Crystal	Case	Functional	Remark	E_elec(products) − E_elec(reactants) [eV]	ΔrG at 200 °C, pi = 1 bar for every gas [eV]	ΔrG at 300 °C, pi = 1 bar for every gas [eV]	ΔrG at 400 °C, pi = 1 bar for every gas [eV]
the reaction 1/2 [Al(N(CH3)2)3]2(g) + 1/2 [Cu(Me-amd)]2(g) → Cu(s) + Al(N(CH3)2)2(Me-amd)(g) + CH3NCH2(g) + 1/2 H2(g)	Me-amd: N,N'-dimethylacetamidinate	RPBE//rev-vdW-DF2	this method missed its lab check, putting depositions too far uphill	0.00	-1.55	-1.83	-2.11
TiI4(g) + 3 Si2H6(g) → TiSi2(s) + SiI4(g) + 3 H2(g) + 3 SiH4(g)	-	rev-vdW-DF2	this method missed its lab check, putting depositions too far uphill	-0.59	-1.95	-2.20	-2.44
reaction 1/2 [CoCl2]2(g) + 5/4 Si2H6(g) → CoSi2(s) + 1/2 SiCl4(g) + 15/4 H2(g)	-	rev-vdW-DF2	this method missed its lab check, putting depositions too far uphill	-4.23	-5.24	-5.42	-5.61
reaction Ni(CH2CHCH2)2(gas) + 2 Si2H6(gas) ⟶ NiSi2(solid) + 2 SiH3CH2CHCH2(gas) + 3 H2(gas)	-	rev-vdW-DF2	this method missed its lab check, putting depositions too far uphill	-2.89	-3.97	-4.19	-4.40
the reaction Hf(CH3)2Cp2(g) + SiHCl3(g) + 8 H2(g) → HfSi(s) + 9/2 C2H4(g) + 3 CH4(g) + 3 HCl(g)	-	r²SCAN+rVV10//rev-vdW-DF2	this method missed its lab check, putting depositions too far uphill	0.16	0.00	-0.24	-0.44
reaction Ru(acac)3(g) + 27/10 SiH4(g) → Ru(s) + 27/10 SiH3OC(CH3)(CHC(CH3)(O))(g) + 3/10 CO2(g) + 6/5 CH4(g)	acac: acetylacetonate	RPBE//rev-vdW-DF2	this method missed its lab check, putting depositions too far uphill	-2.61	-3.03	-3.16	-3.29
reaction 1/2 [ScCl3]2(g) + 5/2 SiH3CH3(g) → ScSi(s) + 3/2 SiCl2(g) + 5/2 H2(g) + 5/2 CH4(g)	-	RPBE//rev-vdW-DF2	this method missed its lab check, putting depositions too far uphill	2.63	0.72	0.34	-0.04
reaction NiCl2(g) + SiH(CH3)3(g) → Ni(s) + SiCl(CH3)3(g) + HCl(g)	-	RPBE//rev-vdW-DF2	this method missed its lab check, putting depositions too far uphill	-1.85	-1.65	-1.60	-1.56
HfSi2(s) formation via HfF4(g) + 8 SiH3Cl(g) → HfSi2(s) + 4 SiCl2(g) + 2 SiF2(g) + 12 H2(g)	-	r²SCAN+rVV10//rev-vdW-DF2	this method missed its lab check, putting depositions too far uphill	9.43	3.64	2.56	1.48
reaction Ru(Me-amd)2(CO)2(g) + Al(CH3CH(CH2)CH3)3(g) → RuAl(s) + 3 CH3C(CH2)CH3(g) + 4/3 CH3CCH(g) + 4 HCN(g) + 2 CO(g) + 35/6 H2(g)	Me-amd: N,N'-dimethylacetamidinate	RPBE//rev-vdW-DF2	this method missed its lab check, putting depositions too far uphill	9.73	-1.90	-3.93	-5.96
the reaction Co(CH2CHCH2)(CO)3(g) + 3/2 HCHO(g) → Co(s) + 3/2 C2H2(g) + 9/2 CO(g) + 5/2 H2(g)	-	rev-vdW-DF2	this method missed its lab check, putting depositions too far uphill	6.58	1.89	1.06	0.24
reaction Pt(CH3)2(cod)(g) + CH3CH(CH3)OH(g) → Pt(s) + CH3C(CH3)O(g) + 5 C2H2(g) + 5 H2(g)	cod: 1,5-cyclooctadiene	optB88-vdW//rev-vdW-DF2	this method missed its lab check, putting depositions too far uphill	12.97	5.01	3.66	2.30
the reaction Ni(tmeda)Cl2(g) + 10/3 SiH2I2(g) → NiSi(s) + tmeda(g) + 5/3 SiI4(g) + 2/3 SiHCl3(g) + 3 H2(g)	tmeda: tetramethylethylenediamine	rev-vdW-DF2	this method missed its lab check, putting depositions too far uphill	-2.17	-3.30	-3.50	-3.71
reaction Ni(iPr-dad)2(g) + Al(CH3)3(g) → NiAl(s) + 4 CH3CH(CH3)NCH2(g) + 2/3 CH3CCH(g) + 1/2 C2H4(g) + 1/6 H2(g)	iPr-dad: 1,4-diisopropyl-1,4-diazabutadiene	optB88-vdW//rev-vdW-DF2	this method missed its lab check, putting depositions too far uphill	2.26	-0.59	-1.14	-1.68
MoBr4(g) + 3 SiH3CH3(g) → MoSi2(s) + SiBr4(g) + 3 H2(g) + 3 CH4(g)	-	RPBE//rev-vdW-DF2	this method missed its lab check, putting depositions too far uphill	-3.96	-4.99	-5.21	-5.43
reaction 3 W(s) + AlH3(N(CH3)3)(g) → AlN(s) + 3 WC(s) + 6 H2(g)	-	RPBE//rev-vdW-DF2	this method missed its lab check, putting depositions too far uphill	-1.87	-5.41	-5.94	-6.47